Zr5Zn4Ga [P4/mmm] by DFT-r2SCAN → lightness in the CIE L*a*b* color space 80, redness (a*) -2, b* coordinate in CIELAB colour space 2, CIELAB chroma 3